First-principles data

compound  space group  method  calculated band gap [eV]
Ru2CoAl3  P-3m1  rSCAN  0.0